Computed values

GaAl4BN6 [Cm] (at p = 9 GPa) was studied in PBE+D3, where its mh* (harmonic average over directions) equals 0.835 m₀.